NaPrSe2 (R-3m): calculated and measured properties

Lattice constant a. Calculations give 4.218 Å with DFT-PBEsol. Measurements give 4.268 Å (NaFeO2 type).

Lattice constant c. Calculations give 20.58 Å with DFT-PBEsol. Experiment gives 20.78 Å (α-NaFeO2 type, hexagonal axes).